Simulation summary

optB88-vdW//r2SCAN+rVV10 run on bare Ru(0001) surface, reaction [C4H10O3P]H* + MoO2Cl2 → [C4H10O3P]MoOCl2(OH)* at a full inhibitor layer of butylphosphonic acid (bound by BuPO3H2 → PC4H10O3* + ½ H2; 5.7 per nm²), surface cell area 1.57 nm² (remark: not checked against measurements; a chelated product may be lower; a product has no bond to the surface, and might desorb; the reference layer relaxed to a lower form) finished: energy of the adsorbed products relative to the separated reactants = -0.04 eV